With r2SCAN meta-GGA, we obtain for a Zn atom (bonded to 4 O at 1.97 to 2.06 Å) in amorphous InGaZnO4 (cooled at 3 K/ps) (defect-free, quenched sample 4) (remark: such values missed their lab check; a learned potential made the glass) a C_Q (e²qQ/h) of ⁶⁷Zn of 24.9 MHz and an asymmetry ηQ of the quadrupole coupling tensor of 0.29.